First-principles data

compound; space group; system; method; remark; result
beta-Si3N4; P63/m; C on Si's site next to Ti on Si's site, net spin 1 μB at charge -1 and 0 μB at charge -2, in a metastable form at charge -2; HISS + one-dimensional multiphonon theory with HSE06 coupling; "it has rearranged away from the named sites; a lower electronic state was found; one vibration describes it poorly; such values missed their lab check badly, and real capture can be far faster"; direct multiphonon capture cross-section at 300 K (electron capture at charge -1) 8.8e-18 cm²
alpha-quartz SiO2; P3221; P on Si's site next to a vacancy of Si, net spin 0 μB at charge -1 and 1 μB at charge -2; r²SCAN + one-dimensional multiphonon theory with HSE06 coupling; "a lower electronic state was found; one charge is never the lowest (negative U); one vibration describes it poorly; the repulsion is overstated; such values missed their lab check badly, and real capture can be far faster"; direct multiphonon capture cross-section at 300 K (electron capture at charge -1) 8.1e-21 cm²
wurtzite GaN; P63mc; Zn on Ga's site next to a vacancy of Ga, net spin 0 μB at charge 0 and 1 μB at charge -1, in a metastable form at charge -1; r²SCAN + one-dimensional multiphonon theory with HSE06 coupling; "the same atoms are lower as another defect; a lower electronic state was found; other routes probably dominate; such values missed their lab check badly, and real capture can be far faster"; direct multiphonon capture cross-section at 300 K (hole capture at charge -1) 3.7e-17 cm²
cubic CaF2; -; Y_Ca defect, spin-polarized, total moment 0 μB at charge state +1 and 1 μB at charge state 0; DD-r²SCAN + one-dimensional multiphonon theory with HSE06 coupling; "one charge is never the lowest (negative U); from an extrapolated curve; other routes probably dominate; near or past the s-wave limit, so it only shows fast capture; such values missed their lab check badly, and real capture can be far faster"; direct multiphonon capture cross-section at 300 K (electron capture at charge +1) 1.3e-12 cm²
beta-Ga2O3; No. 12; N_O-V_O pair, O sites: CN = 3 to Ga, d_avg = 1.91 Å, and CN = 4 to Ga, d_avg = 2.01 Å, M = 1 μB (q = 0), 0 μB (q = -1), metastable at q = -1; DD-r²SCAN + one-dimensional multiphonon theory with HSE06 coupling; "one charge is never the lowest (negative U); near or past the s-wave limit, so it only shows fast capture; such values missed their lab check badly, and real capture can be far faster"; direct multiphonon capture cross-section at 300 K (electron capture at charge 0) 2.6e-13 cm²
zircon-type HfSiO4; -; Cu_Hf defect, spin-polarized, total moment 4 μB at charge state +1 and 3 μB at charge state 0; DD-r²SCAN + one-dimensional multiphonon theory with HSE06 coupling; "the same atoms are lower as another defect; the spin is unsure; the carrier changes its orbital on the way; a real capture probably passes through an excited state; from an extrapolated curve; near or past the s-wave limit, so it only shows fast capture; such values missed their lab check badly, and real capture can be far faster"; direct multiphonon capture cross-section at 300 K (hole capture at charge 0) 1.6e-14 cm²
rutile O₂Sn; -; substitutional Re on the Sn site, μ_tot(q = +2) = 1 μB, μ_tot(q = +1) = 2 μB; HISS + one-dimensional multiphonon theory with HSE06 coupling; "depends on where the coupling is taken; such values missed their lab check badly, and real capture can be far faster"; direct multiphonon capture cross-section at 300 K (hole capture at charge +1) 1.7e-21 cm²
4H-SiC; -; Sc_Si-V_C pair, on a hexagonal C lattice site and a quasi-cubic Si lattice site, total spin moment 0 μB in the +1 charge state and 1 μB in the 0 charge state; r²SCAN + one-dimensional multiphonon theory with HSE06 coupling; "from an extrapolated curve; other routes probably dominate; such values missed their lab check badly, and real capture can be far faster"; direct multiphonon capture cross-section at 300 K (electron capture at charge +1) 4.5e-18 cm²
rutile (TiO2); -; Ru_Ti defect, spin-polarized, total moment 1 μB at charge state -1 and 0 μB at charge state -2; DD-r²SCAN + one-dimensional multiphonon theory with HSE06 coupling; "depends on the cell's size; other routes probably dominate; such values missed their lab check badly, and real capture can be far faster"; direct multiphonon capture cross-section at 300 K (electron capture at charge -1) 1.2e-18 cm²
C; Fd-3m; interstitial B, net spin 0 μB at charge +1 and 1 μB at charge 0, in a metastable form at charge +1; HISS + one-dimensional multiphonon theory with HSE06 coupling; "other routes probably dominate; such values missed their lab check badly, and real capture can be far faster"; direct multiphonon capture cross-section at 300 K (hole capture at charge 0) 3.8e-22 cm²
monoclinic ZnGaInO4; No. 10; Li_Zn-N_O pair, cation-ordered structure, O site coordinated by 2 Ga + 2 Zn, average distance 2.03 Å, total magnetic moment 2 μB for q = +2 and 1 μB for q = +1, metastable configuration for q = +1; HSE06 + one-dimensional multiphonon theory; "one charge is never the lowest (negative U); from an extrapolated curve; near or past the s-wave limit, so it only shows fast capture; depends on where the coupling is taken; such values missed their lab check badly, and real capture can be far faster"; "direct multiphonon capture cross-section at 300 K (electron capture at charge +2) 8.3e-13 cm²; direct multiphonon capture cross-section at 150 K (electron capture at charge +2) 1.3e-12 cm²; direct multiphonon capture cross-section at 450 K (electron capture at charge +2) 6.1e-13 cm²; direct multiphonon capture coefficient at 300 K (electron capture at charge +2) 1.9e-05 cm³/s; activation energy of the capture cross-section near 300 K (electron capture at charge +2) -0.02 eV"
sinoite (Si2N2O); -; Bi_Si defect, spin-polarized, total moment 0 μB at charge state +1 and 1 μB at charge state 0; DD-r²SCAN + one-dimensional multiphonon theory with HSE06 coupling; such values missed their lab check badly, and real capture can be far faster; direct multiphonon capture cross-section at 300 K (hole capture at charge 0) 8.1e-20 cm²
monoclinic HfO2; P21/c; C on O's site next to La on Hf's site, on the O site with 3 Hf neighbours at a mean 2.08 Å, net spin 0 μB at charge +3 and 1 μB at charge +2; r²SCAN + one-dimensional multiphonon theory with HSE06 coupling; "it has rearranged away from the named sites; from an extrapolated curve; other routes probably dominate; depends on where the coupling is taken; such values missed their lab check badly, and real capture can be far faster"; direct multiphonon capture cross-section at 300 K (electron capture at charge +3) 2.5e-20 cm²
diamond cubic Si; -; B_Si-Cr_i pair, spin-polarized, total moment 4 μB at charge state +1 and 5 μB at charge state 0; HISS + one-dimensional multiphonon theory with HSE06 coupling; "from an extrapolated curve; such values missed their lab check badly, and real capture can be far faster"; direct multiphonon capture cross-section at 300 K (hole capture at charge 0) 8.7e-17 cm²
wurtzite AlN; -; Os_Al defect, spin-polarized, total moment 3 μB at charge state -2 and 2 μB at charge state -3; r²SCAN + one-dimensional multiphonon theory with HSE06 coupling; "depends on where the coupling is taken; such values missed their lab check badly, and real capture can be far faster"; direct multiphonon capture cross-section at 300 K (electron capture at charge -2) 8.1e-21 cm²
cubic GaAs; -; Ga_As-V_As pair, net spin moment: 1 μB for charge -2, 0 μB for charge -3, metastable defect configuration for charge -2; HISS + one-dimensional multiphonon theory with HSE06 coupling; "one charge is never the lowest (negative U); the same atoms are lower as another defect; such values missed their lab check badly, and real capture can be far faster"; direct multiphonon capture cross-section at 300 K (electron capture at charge -2) 7.8e-20 cm²
tungstenite (WS2); No. 194; H_i defect, net spin moment: 0 μB for charge +1, 1 μB for charge 0, metastable defect configuration for charge +1; DD-r²SCAN + one-dimensional multiphonon theory with HSE06 coupling; "one vibration describes it poorly; such values missed their lab check badly, and real capture can be far faster"; direct multiphonon capture cross-section at 300 K (hole capture at charge 0) 1.1e-15 cm²
diamond-cubic Ge; Fd-3m; As on Ge's site next to a vacancy of Ge, net spin 0 μB at charge -1 and 1 μB at charge -2; HSE06 + one-dimensional multiphonon theory; "the spin is unsure; depends on the cell's size; from an extrapolated curve; other routes probably dominate; such values missed their lab check badly, and real capture can be far faster"; "direct multiphonon capture cross-section at 300 K (electron capture at charge -1) 1e-18 cm²; direct multiphonon capture cross-section at 150 K (electron capture at charge -1) 3.5e-21 cm²; direct multiphonon capture cross-section at 450 K (electron capture at charge -1) 9.7e-18 cm²; direct multiphonon capture coefficient at 300 K (electron capture at charge -1) 2.6e-11 cm³/s; activation energy of the capture cross-section near 300 K (electron capture at charge -1) 0.17 eV"
alpha-Al2O3; -; Ta_i defect, net spin moment: 1 μB for charge 0, 2 μB for charge -1, metastable defect configuration for charge 0; r²SCAN + one-dimensional multiphonon theory with HSE06 coupling; "one charge is never the lowest (negative U); the spin is unsure; one vibration describes it poorly; from an extrapolated curve; such values missed their lab check badly, and real capture can be far faster"; direct multiphonon capture cross-section at 300 K (electron capture at charge 0) 4.9e-23 cm²
cubic Y2O3; No. 206; Si_Y defect, 6-coordinate Y site, mean Y–O bond length 2.28 Å, spin-only moments 1 μB (charge 0) and 0 μB (charge -1), charge 0 in a higher-lying local minimum; DD-r²SCAN + one-dimensional multiphonon theory with HSE06 coupling; "it has rearranged away from the named sites; one charge is never the lowest (negative U); such values missed their lab check badly, and real capture can be far faster"; direct multiphonon capture cross-section at 300 K (electron capture at charge 0) 6.8e-15 cm²
rutile GeO2; No. 136; N_O defect, net spin moment: 1 μB for charge +2, 0 μB for charge +1, metastable defect configuration for charge +2; DD-r²SCAN + one-dimensional multiphonon theory with HSE06 coupling; "one charge is never the lowest (negative U); other routes probably dominate; such values missed their lab check badly, and real capture can be far faster"; direct multiphonon capture cross-section at 300 K (electron capture at charge +2) 2.5e-18 cm²
wurtzite BeO; No. 186; B_Be defect, net spin moment: 0 μB for charge -3, 1 μB for charge -4, metastable defect configuration for charge -3; r²SCAN + one-dimensional multiphonon theory with HSE06 coupling; "the same atoms are lower as another defect; an unsure charge correction; the repulsion is overstated; such values missed their lab check badly, and real capture can be far faster"; direct multiphonon capture cross-section at 300 K (electron capture at charge -3) 1.2e-24 cm²
zinc-blende Si0.5Ge0.5; -; V_Ge-H_i pair, atomically ordered alloy, net magnetization 1 μB/cell (q = 0), 0 μB/cell (q = -1); DD-r²SCAN + one-dimensional multiphonon theory with HSE06 coupling; "the same atoms are lower as another defect; the spin is unsure; a lower electronic state was found; the carrier changes its orbital on the way; from an extrapolated curve; such values missed their lab check badly, and real capture can be far faster"; direct multiphonon capture cross-section at 300 K (electron capture at charge 0) 4.7e-16 cm²
rock-salt MgO; -; Sc_Mg defect, spin-polarized, total moment 0 μB at charge state +1 and 1 μB at charge state 0; HISS + one-dimensional multiphonon theory with HSE06 coupling; "the carrier changes its orbital on the way; from an extrapolated curve; other routes probably dominate; such values missed their lab check badly, and real capture can be far faster"; direct multiphonon capture cross-section at 300 K (electron capture at charge +1) 1.1e-16 cm²